ZrHfN2 (P4/mmm), on the lattice of ZrTiN2 / PBEsol / density of states within about 0.2 eV of the Fermi energy: 0.290 states/eV per atom / average band velocity magnitude at E_F: 10.57 10⁵ m/s
TaAsCl, sheet, uniaxially strained by +3.2% along a shortest lattice vector / AM05 (remark: doubtful: the cells may differ in a second way, such as a distortion that only some of them made, so their differences needn't come from the stated change) / density of states within about 0.2 eV of the Fermi energy: 0.395 states/eV per atom
TiIn₂MnO₆ (P6̄m2), -3% [112̄0] uniaxial strain / LDA (remark: doubtful: the average over energy may be far from the value at the Fermi level itself, and can even change the other way) / density of states within about 0.2 eV of the Fermi energy: 0.343 states/eV per atom / electron spin polarization in an energy window around E_F: -14.89 %
NbZrHf₂N₄ (P2/m), biaxial ε_∥ = -1.2%, (001) plane / PBE / density of states within about 0.2 eV of the Fermi energy: 0.359 states/eV per atom / strain energy per atom: 4.876 meV atom⁻¹ / average in-plane stress (tensile positive): -5.723 GPa
CuCa₂O₂Br₂, sheet, isotropic in-plane strain of +2.4% / PBEsol / density of states within about 0.2 eV of the Fermi energy: 0.143 states/eV per atom / strain energy per atom: 12.85 meV atom⁻¹ / average in-plane stress (tensile positive): 3.855 N/m
Hg₂PCl (R3m) / PBE / density of states within about 0.2 eV of the Fermi energy: 0.153 states/eV per atom
Li4CaZnSn2 (R-3m), on the lattice of Li4CaCdSn2 / PBE / density of states within about 0.2 eV of the Fermi energy: 0.322 states/eV per atom
NbAlN2 (P-3m1), -1.2% biaxial strain in the (0001) plane / r2SCAN / density of states within about 0.2 eV of the Fermi energy: 0.228 states/eV per atom / strain energy per atom: 5.897 meV atom⁻¹ / average in-plane stress (tensile positive): -8.414 GPa
Ni₆FeMn (P4/mmm) / PBE / density of states within about 0.2 eV of the Fermi energy: 0.716 states/eV per atom / electron spin polarization in an energy window around E_F: -43.35 % / maximum local spin moment: 3.345 Bohr magnetons
rhombohedral V₂O₃ / PBEsol (remark: doubtful) / density of states within about 0.2 eV of the Fermi energy: 0.303 states/eV per atom / electron spin polarization in an energy window around E_F: 19.77 %
Cu₃Se₂ (P4̄2₁m), (001) biaxial strain, ε_∥ = +2.25%, ε_⊥ = 0 / PBE / density of states within about 0.2 eV of the Fermi energy: 0.851 states/eV per atom
Ge₂Si₃C₃Sn₂ (R3m) / r2SCAN / density of states within about 0.2 eV of the Fermi energy: 0.075 states/eV per atom
HfMoS2Te2 (P3m1), +1.6% biaxial strain in the (0001) plane / PBEsol / density of states within about 0.2 eV of the Fermi energy: 0.378 states/eV per atom
bcc Cd / vdW-DF-cx / density of states within about 0.2 eV of the Fermi energy: 0.397 states/eV per atom
MoNbO₄, sheet / PBEsol / density of states within about 0.2 eV of the Fermi energy: 0.334 states/eV per atom
AuLuGe (P6₃mc) / PBE (remark: doubtful) / density of states within about 0.2 eV of the Fermi energy: 0.150 states/eV per atom